Formula & Symmetry & System & Method & Theoretical direct band gap [eV] \\
\hline
ordered In$_{0.4}$Al$_{0.6}$N (100) surface & #5 & 7.3 Å thick film & DFT (r2SCAN) & 0.790 \\
ordered BeSe$_{0.5}$Te$_{0.5}$ (110) surface & #122 & 7.6 Å thick film & hybrid DFT (HSE06) & 3.398 \\